Compound & Space group & Functional & Bulk resistivity × MFP, directional mean [10⁻¹⁶ Ω m²] & ρλ perpendicular to the c-axis [10⁻¹⁶ Ω m²] & ρ × λ parallel to the c axis [10⁻¹⁶ Ω m²] & Hill-averaged Poisson ratio & Polycrystalline P-wave velocity [km s⁻¹] & Polycrystalline shear wave velocity [km s⁻¹] \\
\hline
tetragonal PtCuAg$_{2}$ & P4mm, No. 99 & PBEsol & 9.435 & 8.506 & 12.07 & 0.360 & 4.141 & 1.938 \\
tetragonal Pd$_{2}$AuAl & P4/mmm, No. 123 & PBEsol & 10.65 & 11.48 & 9.299 & 0.364 & 4.519 & 2.087 \\
hexagonal SrPdZn & P$\bar{6}$m2, No. 187 & PBEsol & 14.80 & 12.80 & 21.55 & 0.330 & 3.673 & 1.851 \\
tetragonal IrNiCu$_{2}$ & P4mm, No. 99 & PBEsol & 7.534 & 6.109 & 14.13 & 0.323 & 5.085 & 2.602 \\